Computed values

At the HSE06 level, the complex formed by Ge on the Si site and a vacancy on the N sublattice in β-Si₃N₄ (N site type: 3 × Si at mean 1.73 Å, spin polarization 1 μB at q = 0 and 0 μB at q = -1, metastable minimum used for q = -1) (remark: such values missed their lab check) shows an emission FWHM at 0 K for electron capture in charge state 0 of 0.55 eV and an emission linewidth at 0 K for hole capture by the -1 charge state of 0.55 eV.
According to r²SCAN, a substitutional S impurity in Ge (total spin moment of 0 μB in the +2 charge state and 1 μB in the +1 charge state) (remark: such values missed their lab check) has an emission FWHM at 0 K for electron capture in charge state +2 of 0.05 eV.
According to HISS, Pd on the Hf site in baddeleyite-type HfO₂ (overall spin moment 1 μB when the defect charge is -1, 0 μB when it is -2, metastable arrangement when it is -1) (remark: a lower electronic state was found; such values missed their lab check) has an emission FWHM at 0 K for electron capture in charge state -1 of 0.55 eV.
At the HISS level, a Nb interstitial defect in Si (total spin moment of 3 μB in the +2 charge state and 2 μB in the +1 charge state) (remark: such values missed their lab check) shows an emission FWHM at 0 K for electron capture in charge state +2 of 0.12 eV and an emission linewidth at 0 K for hole capture by the +1 charge state of 0.12 eV.
According to DD-r2SCAN, the complex formed by a vacancy on the Ga sublattice and a H interstitial defect in gallium nitride (GaN) (total spin moment of 1 μB in the -1 charge state and 0 μB in the -2 charge state) (remark: such values missed their lab check) has an emission FWHM at 0 K for electron capture in charge state -1 of 0.43 eV and an emission linewidth at 0 K for hole capture by the -2 charge state of 0.37 eV.
According to r²SCAN, Se on the Si site in zincblende Si₀.₅Ge₀.₅ (alloy with ordered site occupancy, spin-only moment 1 μ_B at charge state +1, 0 μ_B at charge state 0) (remark: such values missed their lab check) has an emission FWHM at 0 K for electron capture in charge state +1 of 0.06 eV and an emission linewidth at 0 K for hole capture by the 0 charge state of 0.06 eV.
According to DD-r2SCAN, Ag on the Ga site in β-Ga₂O₃ (at the Ga site with 6 O neighbors (average distance 2.00 Å), spin moment 1 μB in the -1 charge state and 0 μB in the -2 charge state) (remark: the host also self-traps holes; such values missed their lab check) has an emission linewidth at 0 K for hole capture by the -2 charge state of 0.51 eV.
At the HISS level, Te on the O site in monoclinic ZrO₂ (P2₁/c) (O site type: 4 × Zr at mean 2.21 Å, spin polarization 1 μB at q = +3 and 0 μB at q = +2, metastable minimum used for q = +2) (remark: it has rearranged away from the named sites; one charge is never the lowest (negative U); such values missed their lab check) shows an emission FWHM at 0 K for electron capture in charge state +3 of 0.57 eV.
According to r²SCAN, a Rh interstitial defect in α-Al₂O₃ (R3̄c) (overall spin moment 0 μB when the defect charge is +3, 1 μB when it is +2, metastable arrangement when it is +3) (remark: such values missed their lab check) has an emission FWHM at 0 K for electron capture in charge state +3 of 0.80 eV and an emission linewidth at 0 K for hole capture by the +2 charge state of 0.78 eV.
At the HSE06 level, Ir on Ga's site in InGaZnO4 (P2/m) (with its cations ordered, net spin 1 μB at charge +3 and 0 μB at charge +2) (remark: such values missed their lab check) shows an emission FWHM at 0 K for electron capture in charge state +3 of 0.46 eV.
According to DD-r2SCAN, a vacancy of O in HfSiO4 (I41/amd) (net spin 1 μB at charge -1 and 0 μB at charge -2) (remark: one charge is never the lowest (negative U); the spin is unsure; a lower electronic state was found; such values missed their lab check) has an emission linewidth at 0 K for hole capture by the -2 charge state of 0.51 eV.
According to r²SCAN, a Ti interstitial defect in 4H-SiC (total spin moment of 0 μB in the +4 charge state and 1 μB in the +3 charge state) (remark: an unsure charge correction; one charge would lose its carrier to a band; such values missed their lab check) has an emission FWHM at 0 K for electron capture in charge state +4 of 0.36 eV.